optB88-vdW//rev-vdW-DF2 gives MoCl5 on Si-terminated tetragonal MoSi2(112) with 3.2 N(CH3)2 nm⁻² preadsorbed (slab area 1.24 × 10⁻¹⁴ cm² per cell) (remark: the same calculation in rev-vdW-DF2 missed its lab check on clean surfaces; an adsorbed state may be short-lived) an adsorption energy difference from the bare surface (positive if weaker) of 0.88 eV. HSE06 predicts that Cr on Hf's site in HfZrO4 (Pc) (polar orthorhombic phase, Hf and Zr in alternate (001) planes, charge -1, spin 3/2, about C1 symmetry) has a N↑ − N↓ summed over all Cr atoms of 2.89 electrons, a N↑ − N↓ summed over all Hf atoms of 0.01 electrons, a N↑ − N↓ summed over all O atoms of 0.08 electrons and a N↑ − N↓ summed over all Zr atoms of 0.02 electrons. HSE06-D3(BJ)//r²SCAN+rVV10 with a ωB97M-V cluster correction gives the etch step (*Si)2(*SiH)Si• + SF4(g) → (*Si)2(*SiH)SiF + SF3(g) (the dangling bond taking F from SF4) on Si(100)-(2×1), with one H on each dimer atom (1.18 nm² cell) (remark: not checked against measurements; a structure isn't fully relaxed; its electronic state is in doubt) a desorption energy E_des of the volatile product of 0.05 eV. RPBE//r²SCAN+rVV10 gives the ligand transfer F* + B(CH3)3 → CH3* + BF(CH3)2, which hands CH3 to a top Al atom (originally bonded to 2 O and 2 F) on fluorinated α-Al2O3(0001), with 10.2 F per nm² (1.37 nm² cell) (remark: r2SCAN+rVV10 missed its lab check on barriers; a more strongly bound state lies off this path; the starting site has a lower form) an overall barrier height with desorption, max(Ej − Ei) for state j after state i of 0.94 eV. ωB97M-V//ωB97X-D3(BJ) gives gaseous Co(OAc)3 (name: tris(acetato)cobalt) a lowest-energy spin multiplicity of 1. HSE06 on r²SCAN+rVV10 geometries gives the antipolar Pbca phase of Hf0.5Zr0.5O2 with 6.25% Sn substitution on the cation sublattice (epitaxially strained to the (001) plane of the polar phase at -2% biaxial strain, in its own lowest-energy orientation, single Hf15Zr15Sn2O64 SQS) (remark: not checked against measurements) a ΔE vs. polar Pca21 film of -39.3 meV per formula unit. PBEsol on r²SCAN geometries gives an extra Sb atom in amorphous Ta39Al14N47 (relaxed from the largest voids, mean over sites) (remark: not checked against measurements; a learned potential made the glass) a solution energy relative to bulk Sb of 2.18 eV. PBEsol gives a single Ru adatom on monolayer h-BN under 1.5% of biaxial tension (remark: the same calculation in r2SCAN+rVV10 missed its lab check on metal adatoms) an adsorption energy relative to the free atom (negative = bound) of -1.773 eV.